Calculated properties

Task: estimate the r²SCAN result for ordered Mg₀.₅Cd₀.₅S₂C₂N₂ [P2₁, no. 4].
Answer: net spin moment 0.00 μ_B/atom

Task: estimate the r²SCAN result for Lu₂O₂Te [P3̄m1, no. 164].
Answer: net spin moment 0.00 μ_B/atom

Q: What does r²SCAN+rVV10 give for irarsite (IrAsS) [P213]?
A: The net spin moment is 0.00 μ_B/atom.

Task: estimate the r²SCAN result for BaAu4Cd2 [I4/mcm].
Answer: net spin moment 0.00 μ_B/atom

Task: estimate the r²SCAN+rVV10 result for InAlS2 [C2/c].
Answer: net spin moment 0.00 μ_B/atom

Task: estimate the r²SCAN result for HoCuAs₂ [P4/nmm, no. 129] (remark: 4f moments left out).
Answer: net spin moment 0.00 μ_B/atom

Task: estimate the r²SCAN+rVV10 result for Hg₃PClF₅ [Cm, no. 8].
Answer: net spin moment 0.00 μ_B/atom

Task: estimate the r²SCAN result for InGa3Al [I4mm].
Answer: net spin moment 0.00 μ_B/atom

Task: estimate the r²SCAN result for K₅PdSbH₂ [P4/mmm, no. 123].
Answer: net spin moment 0.00 μ_B/atom

Q: What does r²SCAN give for SrSn₂ [P6₃mc, no. 186]?
A: The net spin moment is 0.00 μ_B/atom.

Q: What does r²SCAN give for CaHgOBr₂ [P2₁/m, no. 11]?
A: The net spin moment is 0.00 μ_B/atom.

Q: What does r²SCAN give for Ca3BiF4 [P4/mmm]?
A: The net spin moment is 0.00 μ_B/atom.